Crystal; Space group; System; Theory; Remark; Result
a-Al2O3 with a surface OH coverage of 7.2 per nm²; -; "reaction [C6H6N]* + Mo(C6H6)2 → [C6H6N]Mo(C6H6)* + C6H6 at a full inhibitor layer of aniline (bound by aniline + OH* → C6H6N* + H2O; 4.5 per nm²), 1.11 nm² supercell"; HSE06-D3(BJ)//r²SCAN+rVV10; "not checked against measurements; a higher saddle may lie on the way; from a constrained structure, not a true saddle; one patch of a glass that a learned potential made; the slab has a lower form"; activation energy from the adsorbed state 5.65 eV
the reaction PF3* → PF2* + F* on Al/Ni-terminated NiAl(110); -; -; harmonic transition-state theory on rev-vdW-DF2; this method missed its lab check on barriers; "decadic logarithm of the forward rate coefficient in s⁻¹ at 200 °C 6.3; decadic logarithm of the forward rate coefficient in s⁻¹ at 300 °C 7.6; decadic logarithm of the forward rate coefficient in s⁻¹ at 400 °C 8.4; log10(k_rev/s⁻¹) at 300 °C, per site at unit coverages 5.6; log10 of the probability of reaction per surface impingement from the gas at 300 °C -0.6"
H abstraction from adsorbed cyclo[CH2CH2CH2CH2CH2CH2CH2CH2] giving adsorbed cyclo[CH2CH2CH2CH2CH2CH2CH2CH] and adsorbed H on Al-terminated θ-CuAl2(001); -; -; harmonic transition-state theory on RPBE//rev-vdW-DF2; -; "log10(k_rev/s⁻¹) at 300 °C, per site at unit coverages 2.8; log10 of the probability of reaction per surface impingement from the gas at 300 °C -19.7"
transformation of H2O2 plus Si(OH)(PH2)(SiH3)2 into H2O plus Si(OH)(PH2)(SiH3)(OSiH3) under aqueous conditions; -; 1 M in pure H2O, no dissociation, no explicit solvent waters; DLPNO-CCSD(T)/CBS//B3LYP-D4 plus ωB97M-V/SMD solvation; checked against only a few measurements; reaction Gibbs energy ΔrG at 25 °C -534.0 kJ mol⁻¹
amorphous InGaZnO4 of low density (5.53 g/cm³); -; "O atom (bonded to 2 In and 1 Ga; 2.77 Å from the defect) at an O vacancy (charge +2; the missing O was bonded to 1 In and 2 Ga; nearest metals In at 2.1 Å, Ga at 2.6 Å, Ga at 2.6 Å, In at 3.3 Å and Zn at 3.4 Å)"; HSE06 on r²SCAN geometries; "such values missed their lab check; a learned potential made the glass"; ¹⁷O quadrupole coupling C_Q (eQV_zz/h) 5.91 MHz
bimolecular gas-phase insertion step SiCl2 + SiCl(CH3)3 → CH3SiCl(CH3)SiCl2CH3; -; -; r²SCAN-D4//ωB97X-D3(BJ); the same calculation in ωB97M-V missed its lab check on activation energies; enthalpy of the singlet transition state relative to the separated reactants at 298 K 85.0 kJ mol⁻¹
tetragonal SrTiO3; I4/mcm; vacancy of Ti, charge -3, spin 1/2, about C1 symmetry, nucleus: Ti with 6 O at 1.86 to 2.06 Å, 1.94 Å from the atom with the most spin; r²SCAN on HSE06 geometries; "this charge is never the stable one; some of the distortion may be the host's own; in a test radical the isotropic part was over 25% off the all-electron value"; "isotropic part of the ⁴⁷Ti hyperfine tensor 5.73 MHz; dipolar hyperfine constant T for ⁴⁷Ti (A∥ = a_iso + 2T) -0.54 MHz"
entrance-channel complex of the gas-phase TaCl5 + CH3 → TaCl4 + CH3Cl abstraction; -; spin doublet; ωB97X-D3(BJ); -; "entropy difference ΔS vs. free reactants (298 K, 1 bar) -124.9 J/(mol K); Ta···C separation in the additional bonding contact between the reactants 2.82 Å; MBO(Ta–C) for the additional bond between reactants 1 and 2 0.36; sum of Hirshfeld atomic charges Σq over the fragment from reactant 1 -0.12 e; net spin population on the first reactant fragment 0.22"
amorphous In-Ga oxide (In:Ga = 1:1); -; "O atom (bonded to 3 In and 1 Ga; 3.60 Å from the defect) at interstitial H (charge +1; as a hydroxyl; nearest metals In at 2.7 Å, In at 2.7 Å, Ga at 2.8 Å, In at 2.8 Å and In at 2.9 Å)"; LAK on r²SCAN geometries; "such values missed their lab check; a learned potential made the glass; includes a lasting rearrangement of the glass"; ¹⁷O quadrupole coupling C_Q (eQV_zz/h) 2.06 MHz
monoclinic HfO2; P21/c; interstitial Cu, charge +3; r2SCAN; -; "Bader charge on a single O atom at 3.4 Å from the defect centre -1.35 e; O Bader charge averaged over 2 atoms located 4.1 Å from the center of the defect -1.34 e"
cubic Li2PdIn; F-43m; (111) single crystal, in-plane transport perpendicular to [10-1], fully diffuse surface scattering (p = 0); r²SCAN + a Boltzmann size-effect model; "not checked against measurements; its bulk resistivity comes from a calculation that missed its lab check"; "resistivity at 295 K for a film thickness of 5 nm 17.2 μΩ cm; resistivity at 295 K for a film thickness of 10 nm 12.7 μΩ cm; resistivity at 295 K for a film thickness of 20 nm 10.4 μΩ cm"
zincblende InAs; -; Sb-for-In substitution, defects of charge +2, ignoring scattering from mobile carriers; HSE06 (partly with r²SCAN force constants) + T-matrix and Boltzmann transport; "the same calculation in r2SCAN missed its lab check on dopants that give free carriers; the defect's scattering is probably a little low"; "300 K lattice thermal conductivity at a defect density of 1E17 cm-3 27.3 W m⁻¹ K⁻¹; phonon heat conductivity for 1 × 10¹⁸ defects per cubic centimetre at 300 K 27.2 W m⁻¹ K⁻¹; phonon thermal conductivity at 300 K and a defect density of 1 × 10¹⁹ cm⁻³ 26.4 W m⁻¹ K⁻¹; lattice thermal conductivity κL (300 K, 1e20 defects/cm³) 22.0 W m⁻¹ K⁻¹; κ_lat(300 K) at a defect concentration of 1×10²¹ cm⁻³ 13.1 W m⁻¹ K⁻¹"
gaseous SrCp; -; name: (cyclopentadienyl)strontium; ωB97M-V//ωB97X-D3(BJ); not checked against measurements; "ionization energy without geometry relaxation 4.82 eV; IE_ad 4.78 eV; vertical electron affinity EA_v 0.71 eV; adiabatic electron affinity (EA_a) 0.81 eV; vertical photodetachment energy of the anion 0.81 eV"
amorphous ternary oxide containing indium and gallium in a mole ratio of 3 to 1; -; "In atom (bonded to 6 O; 2.56 Å from the defect) at an O vacancy (charge +2; the missing O was bonded to 4 In and 1 Ga; nearest metals Ga at 2.2 Å, In at 2.2 Å, In at 2.4 Å, In at 2.5 Å and In at 2.6 Å)"; r2SCAN; "such values missed their lab check, which had only other elements; a learned potential made the glass; includes a lasting rearrangement of the glass"; "¹¹⁵In C_Q -203 MHz; electric field gradient asymmetry parameter 0.51"
hexagonal AlN; P63mc; Al knock-on, wurtzite structure, bonded to 4 N, 192-atom cell at 0 K, kicked along [-0.7 1 -0.3 0.12], 50° from pointing at a bonded neighbour, on a line that passes 0.8 Å from the Al atom 3.0 Å ahead, one trajectory after a recoil of 39.1 eV; r²SCAN molecular dynamics; -; "potential energy relative to the perfect crystal at 35.9 fs 25.77 eV; potential energy relative to the perfect crystal at 55.24 fs 26.83 eV; potential energy relative to the perfect crystal at 82.25 fs 26.42 eV; potential energy relative to the perfect crystal at 121.45 fs 24.59 eV; potential energy relative to the perfect crystal at 182.73 fs 21.87 eV; potential energy relative to the perfect crystal at 270.38 fs 19.57 eV"
the aqueous cleavage of the Ge-O bond of Ge(OGeH3)(OH)2-OGeH3 (a cluster model of GeO2) by F⁻; -; 3 further explicit waters, etchant at 1 mol/L, an alternative to the lowest path found, associative path; ωB97M-V/C-PCM//B3LYP-D4; this method missed its lab check; largest free energy barrier at 25 °C measured from the reactants or any preceding minimum 63.4 kJ mol⁻¹
bare (110) face of tungsten; -; reaction HCOOH → O2CH* + H* (by O-H scission), surface cell area 1.13 nm², p = 10 Pa; transition-state theory on rev-vdW-DF2//r²SCAN+rVV10; "this method missed its lab check on sticking probabilities; with estimated vibrations"; "log₁₀ of the net reaction rate per surface site (s⁻¹) at 150 °C, side reactions ignored 4.6; log₁₀ of the net reaction rate per surface site (s⁻¹) at 250 °C, side reactions ignored 4.5; log₁₀ of the net reaction rate per surface site (s⁻¹) at 350 °C, side reactions ignored 4.5; log₁₀ of the net reaction rate per surface site (s⁻¹) at 450 °C, side reactions ignored 4.5"
bond scission of adsorbed CF2O that gives CF2* and O* on copper (111); -; -; harmonic transition-state theory on optB88-vdW//rev-vdW-DF2; the same calculation in rev-vdW-DF2 missed its lab check on barriers; "decadic logarithm of the forward rate coefficient in s⁻¹ at 200 °C -4.4; decadic logarithm of the forward rate coefficient in s⁻¹ at 300 °C -1.8; decadic logarithm of the forward rate coefficient in s⁻¹ at 400 °C 0.1; log10(k_rev/s⁻¹) at 300 °C, per site at unit coverages 10.7; log10 of the probability of reaction per surface impingement from the gas at 300 °C -14.9"
hexagonal GaN; -; complex formed by a Mg-for-Ga substitution and an interstitial H atom, q = 0, point group Cs; RPBE at r²SCAN's lattice; -; "length of the defect's H-N bond 1.033 Å; H...N separation between the hydrogen of the defect and the closest acceptor it points towards 2.245 Å"
face-centered cubic Ag; -; Ti-vacancy complex, in the lowest-energy configuration along its migration path; r2SCAN; a doubtful electronic state; "on-site magnetic moment of the solute 1.5 Bohr magnetons; total magnetization change on defect formation 2.3 Bohr magnetons"
tetragonal P42/nmc Hf0.5Zr0.5O2 co-doped with Gd on 3.12% of cation sites and F on 1.56% of anion sites; -; zero pressure, one Zr16Hf15GdO63F SQS; r2SCAN; not checked against measurements; "short lattice constant of the pseudocubic cell 5.090 Å; middle pseudocubic lattice parameter 5.092 Å; longest edge of the pseudocubic cell 5.229 Å"
β-Si3N4(0001) surface terminated with 6.0 NH2 and 6.0 NH per nm²; -; "band of the Mo-C stretch of C bonded to Mo and O (the lower in wavenumber of 2 such; one mode per cell) at the reacting site after the step Mo(CO)6 → Mo(CO)5* + CO, cell area 1.5 nm²"; r²SCAN+rVV10; the product may have lower forms; "average length of the bonds undergoing the stretching vibration 2.012 Å; Cartesian interatomic force constant along the bond 7.2 eV/Å²; fraction of the band's vibrational character from the assigned motion 72 %"
gaseous P(iPr)Cl2; -; name: dichloro(isopropyl)phosphine; r²SCAN-D4//ωB97X-D3(BJ); not checked against measurements; "IE_ad 8.50 eV; adiabatic electron affinity (EA_a) 1.13 eV; vertical photodetachment energy of the anion 3.06 eV"
F substituting for O in an orthorhombic Hf0.5Zr0.5O2 capacitor with W(001) electrodes; -; interface #2, 2.2 Å from the electrode's outermost atomic layer, first shell of 1 W and 2 Zr, 7.5×10¹³/cm²; HSE06; one site in one model; "Bader charge transfer from defect to electrode, in electrons gained by the electrode 0.27; Bader charge on F -0.82 e"
zincblende GaAs; F-43m; interstitial C atom; r²SCAN with HSE06 band edges; a lower state may be missing; "zero-phonon line (ZPL) for electron capture at q = +1 0.92 eV; reorganization energy for electron capture by the q = +1 defect 0.76 eV"
amorphous ternary oxide containing indium and zinc in a mole ratio of 1 to 1; -; "O atom (bonded to 3 In and 1 Zn; 3.54 Å from the defect) at interstitial H (charge -1; as a hydroxyl; nearest metals In at 2.6 Å, In at 2.6 Å, Zn at 2.7 Å, In at 2.7 Å and In at 2.9 Å)"; LAK on r²SCAN geometries; "such values missed their lab check; a learned potential made the glass; it may ionize in a larger cell; metals trap two of the electrons, and in HSE06 such forms are almost never as stable as charge +1"; ¹⁷O quadrupole coupling C_Q (eQV_zz/h) 3.86 MHz
reactant-side complex (gas-phase insertion, ScCl3 + SiCl2 → Sc(SiCl3)Cl2); -; singlet spin state; ωB97X-D3(BJ); -; "Sc-Cl internuclear distance for the bond broken in going from reactants to products 2.44 Å; Sc–Cl Mayer BO (bond cleaved in the reaction) 0.59; r_Sc–Si (bond formed during the reaction) 3.33 Å; Mayer bond index of the Sc-Si bond that the reaction creates 0.04; r_Si–Cl (bond formed during the reaction) 2.35 Å; Mayer bond index of the Si-Cl bond that the reaction creates 0.65"
elementary step CO2* → CO* + O* on CO-precovered Mo(110) (10.7 CO/nm²); -; surface cell area 1.12 nm²; optB88-vdW//rev-vdW-DF2; "the same calculation in rev-vdW-DF2 missed its lab check on clean surfaces' barriers; the saddle is mainly another motion than the bond's breaking"; "forward activation barrier from the adsorbed reactant 0.57 eV; ETS − E(separately adsorbed products) 1.45 eV"
an O vacancy holding one H in amorphous In-Ga-Zn oxide (In:Ga:Zn = 1:3:2); -; -; HISS; "a learned potential made the glass; not checked against measurements; some of its traps are shallow in r2SCAN, and may ionise in a larger cell"; "site-to-site standard deviation of the +1/-1 thermodynamic transition level 0.38 eV; standard deviation of the (+1/-1) charge transition level over sites, after any downhill hop in each charge state 0.33 eV"
the gas-phase dissociative electron attachment e⁻ + AlHMeCl → AlHCl⁻ + CH3; -; -; r²SCAN-D4//ωB97X-D3(BJ); not checked against measurements; reaction threshold energy from thermochemistry at 0 K 1.86 eV
2×1-reconstructed clean Si(001); -; reaction AsH3(g) → AsH2* + H* (dissociative adsorption) at neighbouring atoms of two dimers in one row (bare Si and bare Si), 2.36 nm² surface cell; rev-vdW-DF2//r²SCAN+rVV10; not checked against measurements; adsorption energy before reaction (negative if bound) -0.85 eV
gas-phase reaction SiCl(CH3)3 + HOSiH2OSiH2OH → Si(CH3)3(OSiH2OSiH2OH) + HCl; -; "second reactant: a molecular model of a pair of neighbouring silanols; surface modeled: silica"; transition-state theory with Eckart tunneling on r²SCAN-D4//ωB97X-D3(BJ); "not checked against measurements; a proton relay through the neighboring OH wasn't searched, and can be far lower"; "log₁₀ of the second-order rate constant (cm³ molecule⁻¹ s⁻¹) in the infinite-pressure limit at 100 °C -28.3; log₁₀ of the second-order rate constant (cm³ molecule⁻¹ s⁻¹) in the infinite-pressure limit at 200 °C -25.9; log₁₀ of the second-order rate constant (cm³ molecule⁻¹ s⁻¹) in the infinite-pressure limit at 300 °C -24.2; log₁₀ of the second-order rate constant (cm³ molecule⁻¹ s⁻¹) in the infinite-pressure limit at 400 °C -23.0"